Relaxed structures from a DFT study of the reaction MoOF4* → MoOF3* + F* on Mo(110) precovered with 10.7 F per nm²

They can include metastable forms and reference structures, such as a clean host or a free molecule. Learned potentials proposed many of the starting structures, and made any amorphous part.

A slab (F12Mo64), relaxed in rev-vdW-DF2 with the first 32 atoms held:
76
Lattice="10.9074 0 0 -3.6358 10.2836 0 0 0 22.5" pbc="T T F"
Mo 0 0 6
Mo 2.727 0 6
Mo 5.454 0 6
Mo 8.181 0 6
Mo -0.909 2.571 6
Mo 1.818 2.571 6
Mo 4.545 2.571 6
Mo 7.272 2.571 6
Mo -1.818 5.142 6
Mo 0.909 5.142 6
Mo 3.636 5.142 6
Mo 6.363 5.142 6
Mo -2.727 7.713 6
Mo 0 7.713 6
Mo 2.727 7.713 6
Mo 5.454 7.713 6
Mo 0.909 1.285 8.226
Mo 3.636 1.285 8.226
Mo 6.363 1.285 8.226
Mo 9.089 1.285 8.226
Mo 0 3.856 8.226
Mo 2.727 3.856 8.226
Mo 5.454 3.856 8.226
Mo 8.181 3.856 8.226
Mo -0.909 6.427 8.226
Mo 1.818 6.427 8.226
Mo 4.545 6.427 8.226
Mo 7.272 6.427 8.226
Mo -1.818 8.998 8.226
Mo 0.909 8.998 8.226
Mo 3.636 8.998 8.226
Mo 6.363 8.998 8.226
Mo 2.7 0.002 10.43
Mo 1.8 2.566 10.434
Mo 7.249 2.55 10.425
Mo 6.356 5.133 10.427
Mo 0.906 5.153 10.431
Mo -0.021 7.728 10.42
Mo 2.756 7.687 10.437
Mo 5.462 7.696 10.414
Mo 1.811 10.278 10.425
Mo 4.54 10.262 10.417
Mo -0.886 2.558 10.533
Mo 4.553 2.565 10.497
Mo -1.797 5.138 10.541
Mo 3.674 5.118 10.51
Mo -2.716 7.701 10.574
Mo -3.62 10.269 10.558
Mo 3.641 1.304 12.55
Mo 1.763 6.539 12.532
Mo 3.67 8.968 12.54
Mo 0.953 9.056 12.521
Mo 8.987 1.289 12.635
Mo 2.636 3.881 12.602
Mo 8.105 3.883 12.614
Mo 7.178 6.457 12.624
Mo 6.471 1.204 12.663
Mo 4.602 6.38 12.663
Mo 6.211 8.953 12.682
Mo 1.064 1.29 12.798
Mo 0.192 3.849 12.789
Mo 5.646 3.769 12.791
Mo -0.691 6.477 12.801
Mo -1.562 9.066 12.809
F 2.909 5.586 14.014
F 10.076 0.263 14.082
F 9.047 2.802 14.117
F 3.764 2.874 14.058
F 8.261 5.417 14.069
F 7.139 7.894 14.189
F 6.206 2.353 14.347
F 5.396 5.224 14.288
F 1.669 0.031 14.391
F 0.699 2.553 14.386
F -0.116 5.151 14.357
F -1.156 7.73 14.375
